DFT results

At the r2SCAN+rVV10//rev-vdW-DF2 level, scission of surface-bound CH2CH into surface-bound CH2 and CH on Rh(211) (remark: the same calculation in rev-vdW-DF2 missed its lab check; the slab's lower magnetic state isn't used) shows a forward activation barrier from the adsorbed reactant of 1.00 eV. According to r2SCAN+rVV10//rev-vdW-DF2, cyclo[CCCH(O)CHCHCH]* → CHCHCHCCCHO* on Mo(110) (remark: the same calculation in rev-vdW-DF2 missed its lab check) has a forward activation barrier from the adsorbed reactant of 0.92 eV. At the RPBE//rev-vdW-DF2 level, the dissociation of adsorbed RuF into adsorbed Ru and F on Ru(0001) with 23.6 preadsorbed B atoms per nm² (periodic surface cell of 1.02 square nanometres) (remark: the layer has a lower arrangement that the search missed; the search may have missed a lower arrangement of the layer; only an estimate, as no saddle converged; the top lies below the separated reactants or products) shows a forward activation barrier from the adsorbed reactant of -0.02 eV and a TS energy shift, covered minus clean surface, gas-referenced of -2.25 eV. According to rev-vdW-DF2, the reaction Co(CO)3* → Co(CO)2* + CO* on Co/Si-terminated CoSi2(110) (remark: this method missed its lab check) has a forward activation barrier from the adsorbed reactant of 0.31 eV. At the r2SCAN+rVV10//rev-vdW-DF2 level, the reaction Cu(hfac)* → Cu(CF3C(O)CC(CF3)O)* + H* on Al-terminated θ-CuAl2(001) (hfac: hexafluoroacetylacetonate) (remark: the same calculation in rev-vdW-DF2 missed its lab check; the barrier may be too low, as DFT didn't follow the whole path) shows a forward activation barrier from the adsorbed reactant of 2.27 eV. According to RPBE//rev-vdW-DF2, the SiH2I(a) → SiH2(a) + I(a) step on the C49-TiSi2(021) slab terminated by Si (bulk cell with a < c < b) has a forward activation barrier from the adsorbed reactant of 0.65 eV. According to RPBE//rev-vdW-DF2, conversion of adsorbed cyclo[CCCCHCH] to adsorbed CCHCHCC on IrAl(110) terminated by both Al and Ir has a forward activation barrier from the adsorbed reactant of 0.81 eV. According to RPBE//rev-vdW-DF2, CH3CH2C* dissociation to CH3CHC* + H* at the (111) surface of nickel has a forward activation barrier from the adsorbed reactant of 1.03 eV. According to RPBE//rev-vdW-DF2, the reaction SiH3N(CH3)2* → N(CH3)2* + SiH3* on Si-terminated tetragonal MoSi2(112) precovered with 12.1 O per nm² (periodic surface cell of 1.24 square nanometres) (remark: the surface itself rearranges; the layer has a lower arrangement that the search missed; may include a further rebuilding of the surface) has a forward activation barrier from the adsorbed reactant of 1.40 eV. According to rev-vdW-DF2, the decomposition RhCl* ⟶ Rh* + Cl* over Al/Rh-terminated RhAl(110) (remark: this method missed its lab check) has a forward activation barrier from the adsorbed reactant of 0.11 eV. At the rev-vdW-DF2 level, SiClI* -> SiI* + Cl* on RhSi(011) with the MnP structure, Si-terminated, in the b < a < c setting (remark: this method missed its lab check) shows a forward activation barrier from the adsorbed reactant of 0.36 eV. According to r2SCAN+rVV10//rev-vdW-DF2, SiF(ads) → F(ads) + Si(ads) on IrSi(011) (Si termination, cell axes b < a < c) (remark: the same calculation in rev-vdW-DF2 missed its lab check) has a forward activation barrier from the adsorbed reactant of 0.75 eV. According to RPBE//rev-vdW-DF2, the reaction iPr-amd* → CH3CH(CH3)NC(CH3)NC(CH3)CH3* + H* on Al/Ni-terminated NiAl(110) (iPr-amd: N,N'-diisopropylacetamidinate) has a forward activation barrier from the adsorbed reactant of 1.72 eV. According to rev-vdW-DF2, the reaction CH3I* → CH3* + I* on Al-terminated Al3Ta(110) (remark: this method missed its lab check) has a forward activation barrier from the adsorbed reactant of 0.53 eV and a transition-state energy relative to the gas-phase reactant of 0.05 eV. At the r2SCAN+rVV10//rev-vdW-DF2 level, the reaction Ti(N(CH3)2)2(NH)Cl* → Ti(N(CH3)2)2NCl* + H* on N/Ti-terminated TiN(100) (remark: the same calculation in rev-vdW-DF2 missed its lab check) shows a forward activation barrier from the adsorbed reactant of 1.62 eV. According to r2SCAN+rVV10//rev-vdW-DF2, the reaction CH2CH* → CH2* + CH* on Ir(211) (remark: the same calculation in rev-vdW-DF2 missed its lab check) has a forward activation barrier from the adsorbed reactant of 1.18 eV. At the optB88-vdW//rev-vdW-DF2 level, MoO2(HBr)(NH2)* dissociation to MoO2(NH2)* + HBr* on β-Mo2N(001) (Mo/N termination) (remark: the same calculation in rev-vdW-DF2 missed its lab check; only an estimate, as no saddle converged; further bonds break past the saddle) shows a forward activation barrier from the adsorbed reactant of 0.17 eV. According to rev-vdW-DF2, the reaction CH2C(O)CHC(O)O* → CH2C(CH)O* + CO2* on Cu(111) (remark: this method missed its lab check) has a forward activation barrier from the adsorbed reactant of 1.07 eV. According to rev-vdW-DF2, scission of surface-bound CCCH2CH(O)CC into surface-bound CCCH2CHO and C2 on W(110) (remark: this method missed its lab check; the barrier may be too low, as DFT didn't follow the whole path) has a forward activation barrier from the adsorbed reactant of 0.69 eV. According to r2SCAN+rVV10//rev-vdW-DF2, the reaction SiCl2N(CH3)2* → N(CH3)2* + SiCl2* on Si-terminated PtSi(011) (axes b < a < c) (remark: the same calculation in rev-vdW-DF2 missed its lab check) has a forward activation barrier from the adsorbed reactant of 0.89 eV.